First-principles data

Calculations on [Pt(C2O4)(OH)(H2O)]⁻ dissolved in water (square planar, singlet, ligand bound by 2 carboxyl O; ligand, in any protonation state: oxalate) with B3LYP-D4/C-PCM with no outer waters yield a shortest platinum–carboxyl oxygen bond length of 2.011 Å, a longest bonded Pt–O(carboxy) distance of 2.059 Å, a Pt–OH bond length of 2.001 Å and a Pt–OH2 bond length of 2.074 Å.